{"formula": "Na3AcS3", "sg": "R-3, No. 148", "xc": "r2SCAN+rVV10", "mean atoms-in-molecules (AIM) basin volume for Na [Å3]": 10.4, "mean atoms-in-molecules (AIM) basin volume for Ac [Å3]": 25.4, "mean atoms-in-molecules (AIM) basin volume for S [Å3]": 42.5}
{"formula": "La6GaGe2", "sg": "Immm, No. 71", "xc": "r2SCAN", "mean atoms-in-molecules (AIM) basin volume for La [Å3]": 30.0, "mean atoms-in-molecules (AIM) basin volume for Ga [Å3]": 37.7, "mean atoms-in-molecules (AIM) basin volume for Ge [Å3]": 29.9}
{"formula": "Ca4PtAu", "sg": "C2/c, No. 15", "xc": "r2SCAN", "mean atoms-in-molecules (AIM) basin volume for Ca [Å3]": 18.5, "mean atoms-in-molecules (AIM) basin volume for Pt [Å3]": 43.2, "mean atoms-in-molecules (AIM) basin volume for Au [Å3]": 56.7}
{"formula": "Sc4Ni2Ga5", "sg": "P2/m", "xc": "r2SCAN", "mean atoms-in-molecules (AIM) basin volume for Sc [Å3]": 11.3, "mean atoms-in-molecules (AIM) basin volume for Ni [Å3]": 17.4, "mean atoms-in-molecules (AIM) basin volume for Ga [Å3]": 21.6}
{"formula": "Zr3NbSn2C2", "sg": "P3m1", "xc": "r2SCAN", "mean atoms-in-molecules (AIM) basin volume for Zr [Å3]": 14.0, "mean atoms-in-molecules (AIM) basin volume for Nb [Å3]": 14.5, "mean atoms-in-molecules (AIM) basin volume for Sn [Å3]": 27.4, "mean atoms-in-molecules (AIM) basin volume for C [Å3]": 14.0}
{"formula": "BaIn", "sg": "Pmma, No. 51", "xc": "r2SCAN", "mean atoms-in-molecules (AIM) basin volume for Ba [Å3]": 30.9, "mean atoms-in-molecules (AIM) basin volume for In [Å3]": 43.3}
{"formula": "LaCuPF", "sg": "P4/nmm, No. 129", "xc": "r2SCAN", "mean atoms-in-molecules (AIM) basin volume for La [Å3]": 19.2, "mean atoms-in-molecules (AIM) basin volume for Cu [Å3]": 12.3, "mean atoms-in-molecules (AIM) basin volume for P [Å3]": 22.0, "mean atoms-in-molecules (AIM) basin volume for F [Å3]": 12.5}
{"formula": "K3CrH7", "sg": "Fmm2, No. 42", "xc": "r2SCAN", "mean atoms-in-molecules (AIM) basin volume for K [Å3]": 21.3, "mean atoms-in-molecules (AIM) basin volume for Cr [Å3]": 10.1, "mean atoms-in-molecules (AIM) basin volume for H [Å3]": 11.0}
{"formula": "MgPd3", "sg": "Fm-3m", "xc": "r2SCAN", "mean atoms-in-molecules (AIM) basin volume for Mg [Å3]": 5.5, "mean atoms-in-molecules (AIM) basin volume for Pd [Å3]": 18.6}
{"formula": "Mo3IrB3", "sg": "Cmcm", "xc": "r2SCAN", "mean atoms-in-molecules (AIM) basin volume for Mo [Å3]": 12.6, "mean atoms-in-molecules (AIM) basin volume for Ir [Å3]": 16.1, "mean atoms-in-molecules (AIM) basin volume for B [Å3]": 7.7}
{"formula": "BaTeSe3", "sg": "P2_1/m, No. 11", "xc": "r2SCAN+rVV10", "mean atoms-in-molecules (AIM) basin volume for Ba [Å3]": 27.9, "mean atoms-in-molecules (AIM) basin volume for Te [Å3]": 26.9, "mean atoms-in-molecules (AIM) basin volume for Se [Å3]": 34.2}
{"formula": "Bi2Hg3S2Cl8", "sg": "C2/m, No. 12", "xc": "r2SCAN+rVV10", "mean atoms-in-molecules (AIM) basin volume for Bi [Å3]": 20.4, "mean atoms-in-molecules (AIM) basin volume for Hg [Å3]": 23.1, "mean atoms-in-molecules (AIM) basin volume for S [Å3]": 25.1, "mean atoms-in-molecules (AIM) basin volume for Cl [Å3]": 29.3}
{"formula": "Li2MnPtO6", "sg": "C2, No. 5", "xc": "r2SCAN", "mean atoms-in-molecules (AIM) basin volume for Li [Å3]": 3.1, "mean atoms-in-molecules (AIM) basin volume for Mn [Å3]": 6.5, "mean atoms-in-molecules (AIM) basin volume for Pt [Å3]": 11.4, "mean atoms-in-molecules (AIM) basin volume for O [Å3]": 13.4}
{"formula": "magnesium tetraphosphide", "sg": "P4_12_12, No. 92", "xc": "r2SCAN", "mean atoms-in-molecules (AIM) basin volume for Mg [Å3]": 6.2, "mean atoms-in-molecules (AIM) basin volume for P [Å3]": 23.1}
{"formula": "Ag4Te2SeS5", "sg": "Amm2", "xc": "r2SCAN+rVV10", "mean atoms-in-molecules (AIM) basin volume for Ag [Å3]": 21.0, "mean atoms-in-molecules (AIM) basin volume for Te [Å3]": 25.4, "mean atoms-in-molecules (AIM) basin volume for Se [Å3]": 24.6, "mean atoms-in-molecules (AIM) basin volume for S [Å3]": 26.5}
{"formula": "C5H3ClCuN2O2", "sg": "Pc, No. 7", "xc": "r2SCAN+rVV10", "mean atoms-in-molecules (AIM) basin volume for Cu [Å3]": 11.7, "mean atoms-in-molecules (AIM) basin volume for C [Å3]": 8.4, "mean atoms-in-molecules (AIM) basin volume for O [Å3]": 15.9, "mean atoms-in-molecules (AIM) basin volume for N [Å3]": 13.0, "mean atoms-in-molecules (AIM) basin volume for H [Å3]": 5.3, "mean atoms-in-molecules (AIM) basin volume for Cl [Å3]": 33.5}